| crystal | symmetry | theory | R at λ = 450 nm [%] | R at λ = 550 nm [%] | R at λ = 633 nm [%] | R at λ = 650 nm [%] |
|---|---|---|---|---|---|---|
| tetragonal Al2CaGa2 | P4/nmm, no. 129 | r2SCAN | 64 | 58 | 56 | 55 |
| LaIr2Al10 | Cmcm | r2SCAN | 59 | 62 | 59 | 59 |
| hexagonal BiCu2Te2 | P63/mmc, no. 194 | r2SCAN+rVV10 | 63 | 59 | 59 | 59 |
| hexagonal CCrTi | P-62m, no. 189 | r2SCAN | 52 | 56 | 56 | 57 |
| AlB2-type TiB2 | P6/mmm | r2SCAN | 50 | 55 | 57 | 57 |
| hexagonal CGaTaTi | P63mc, no. 186 | r2SCAN | 50 | 46 | 49 | 50 |
| tetragonal Nb6RhZn | I4/mmm, no. 139 | r2SCAN | 60 | 61 | 63 | 64 |
| tetragonal Nb4Ta5Zr | P4/mmm, no. 123 | r2SCAN | 47 | 45 | 56 | 59 |
| hexagonal C2GaIrV4 | P-6m2, no. 187 | r2SCAN | 58 | 62 | 63 | 63 |
| orthorhombic ScSiZn | Pnma, no. 62 | r2SCAN | 46 | 48 | 51 | 52 |
| tetragonal Al4Au3SiSr2 | P-4m2, no. 115 | r2SCAN | 53 | 53 | 60 | 60 |
| trigonal AuLaSb | P3m1, no. 156 | r2SCAN+rVV10 | 42 | 45 | 47 | 47 |